DFT results

We ran r²SCAN on a Zn atom (neighbours O at 1.88, 1.91 and 1.95 Å; nearest metal Ga at 2.97 Å; 4.56 Å from the defect) at an O vacancy (charge +1; the missing O was bonded to 1 In, 2 Ga and 1 Zn; nearest metals Ga at 1.9 Å, Ga at 2.1 Å, In at 2.3 Å, Zn at 2.5 Å and Ga at 2.9 Å) in low-density amorphous InGaZnO₄ (4.75 g/cm³) (remark: not checked against measurements; a learned potential made the glass; the isotropic part lacks core polarization; this form is never the stable one in HSE06) and found that its zinc-67 isotropic hyperfine constant is 30.2 MHz, its principal value of A(⁶⁷Zn) with the smallest magnitude is 29.2 MHz, its ⁶⁷Zn hyperfine tensor eigenvalue of second-largest magnitude is 30.0 MHz and its principal value of A(⁶⁷Zn) with the largest magnitude is 31.3 MHz.

We ran r²SCAN on a Zn atom (neighbours O at 1.94, 1.97, 2.01 and 2.08 Å; nearest metal Zn at 2.86 Å; 4.21 Å from the defect) at interstitial H (charge 0; as H on metal; nearest metals Zn at 1.7 Å, Zn at 1.8 Å, Zn at 3.0 Å, Zn at 3.2 Å and Zn at 3.3 Å) in amorphous gallium-zinc oxide (1:5 Ga:Zn) (remark: a learned potential made the glass; the isotropic part lacks core polarization; this form is never the stable one in HSE06) and found that its zinc-67 isotropic hyperfine constant is -9.5 MHz, its principal value of A(⁶⁷Zn) with the smallest magnitude is -7.8 MHz, its ⁶⁷Zn hyperfine tensor eigenvalue of second-largest magnitude is -9.7 MHz and its principal value of A(⁶⁷Zn) with the largest magnitude is -11.0 MHz.